Computed values

At the r2SCAN level, Sc6FeCo (I4/mmm) shows an interband ε_2 averaged over 800–2500 nm of 31.

According to r2SCAN, Ba₄Ga₃Si (Pmm2) has an avg. Bader charge (Ba) of 1.12 e, an avg. Bader charge (Ga) of -1.02 e and an avg. Bader charge (Si) of -1.42 e.